Q: What does HSE06 on r²SCAN+rVV10 geometries give for a free-standing (001) slab of polar orthorhombic (Pca21) ZrO$_2$ with 2 cation layers (bulk P ∥ c, 2 H$_2$O/face taken up in a 27 Å² cell, P+ and P− faces as cut) (remark: not checked against measurements)?
A: The energy of the crystal that it was cut from relative to the bulk monoclinic (P21/c) phase is 62.7 meV per cation.

Task: estimate the r²SCAN+rVV10 result for an unsupported 6-cation-layer HfO$_2$ (001) slab cleaved from the tetragonal P42/nmc phase (Miller indices refer to a 3.6 × 3.6 × 5.2 Å cell, 2 O per 25 Å² cell on each surface replaced by 2 F each) (remark: not checked against measurements).
Answer: energy of the crystal that it was cut from relative to the bulk monoclinic (P21/c) phase 127.8 meV per cation

Q: What does r²SCAN on r²SCAN+rVV10 geometries give for a free-standing (100) film of 8 cation layers cut from tetragonal (P42/nmc) Hf0.5Zr0.5O2 (indexed on a 3.6 × 3.6 × 5.2 Å cell, Hf and Zr in alternate planes, 2×1 cell, bare) (remark: not checked against measurements)?
A: The energy of the crystal that it was cut from relative to the bulk monoclinic (P21/c) phase is 113.7 meV per cation.